{"formula": "Mg2GeSiN4", "sg": "No. 31", "case": "Cu dopant on a Si site (Cu_Si)", "xc": "r2SCAN, against HSE06's band edges", "defect's acceptor level, above the valence-band top [eV]": 1.65, "defect's deepest level, from the nearer band edge [eV]": 1.65}
{"formula": "Ti6Al7", "sg": "R-3m", "xc": "r2SCAN meta-GGA", "density [g/cm³]": 3.79, "energy above competing phases [meV/atom]": 42, "cohesive energy [eV/atom]": 4.50, "states at Fermi level [per eV per atom]": 0.52}